Calculated properties

Formula  Symmetry  System  Functional  Remark  Result  lab value
Ga3AlPAs3  Pmm2  -  HSE06  -  calculated largest Eg near the Fermi energy 1.861 eV; calculated HOMO-LUMO gap 1.861 eV  -
Ag8Bi4Sb4TeSe15  Pm  -  r2SCAN  -  calculated largest Eg near the Fermi energy 0.289 eV; calculated HOMO-LUMO gap 0.289 eV  -
Ba7F12Cl2  P-6  -  HISS  -  calculated largest Eg near the Fermi energy 8.272 eV; calculated HOMO-LUMO gap 8.272 eV  -
K2CaMgAs2  P-4m2  -  r2SCAN  -  calculated largest Eg near the Fermi energy 1.712 eV; calculated HOMO-LUMO gap 1.712 eV  -
SeS (selenium monosulfide)  P212121  P_{S} center (site 2 of 2), 1 in 16  HSE06+D3(BJ)  doubtful  calculated largest Eg near the Fermi energy 0.920 eV  -
KH3O2  P21/c  Rb substituting for K, 1 in 8  HSE06  doubtful: the cell isn't fully relaxed  calculated largest Eg near the Fermi energy 6.036 eV; calculated HOMO-LUMO gap 6.036 eV  -
Ca2TiO4  Fddd  Vac_{Ca}⁰ center, 28-atom cell  HSE06  doubtful: the run may have ended in a false, metastable or unconverged electronic or spin state  calculated largest Eg near the Fermi energy 4.280 eV; calculated HOMO-LUMO gap 0.000 eV; maximum spin magnetic moment on a single atom 0.404 μ_B  -
BaPb2Ti3O9  Pm  neutral Ba-on-Pb antisite (site 1 of 2), 30-atom cell  HSE06  -  calculated largest Eg near the Fermi energy 3.248 eV; calculated HOMO-LUMO gap 3.248 eV  -
Li5HF4  R-3m  O_{F} center (site 1 of 2), 1 in 16  HSE06  -  calculated largest Eg near the Fermi energy 5.181 eV; calculated HOMO-LUMO gap 0.990 eV; net spin magnetisation per cell 1 μ_B; maximum spin magnetic moment on a single atom 0.731 μ_B  -
CaWO4  I41/a  -  HISS  -  calculated largest Eg near the Fermi energy 6.616 eV; calculated HOMO-LUMO gap 6.616 eV  -
MgCd6Te7  R3m  -  HSE06  -  calculated largest Eg near the Fermi energy 1.655 eV; calculated HOMO-LUMO gap 1.655 eV  -
soluble anhydrite (calcium sulphate)  P6422  Se_{S} center, 1 in 6  r2SCAN  -  calculated largest Eg near the Fermi energy 5.298 eV; calculated HOMO-LUMO gap 5.298 eV  -
geikielite (MgTiO3)  R-3  Fe substituting for Ti, 1 in 8  HSE06  doubtful  calculated largest Eg near the Fermi energy 2.856 eV  undoped MgTiO3 (geikielite, R-3): band gap = 3.7 eV
ilmenite CdSnO3  R-3  -  DD-r2SCANH  -  calculated largest Eg near the Fermi energy 3.696 eV; calculated HOMO-LUMO gap 3.696 eV  band gap = 3.07 eV (ilmenite)
YSc4AlN6  Pmmm  Pb_{Sc} center (site 1 of 2), 1 in 8  HSE06  -  calculated largest Eg near the Fermi energy 0.429 eV; calculated HOMO-LUMO gap 0.000 eV  -
YTlGeBr6  P312  Br_{i}⁰ center, 27-atom cell  HSE06  -  calculated largest Eg near the Fermi energy 2.771 eV; calculated HOMO-LUMO gap 0.692 eV; net spin magnetisation per cell 1 μ_B; maximum spin magnetic moment on a single atom 0.240 μ_B  -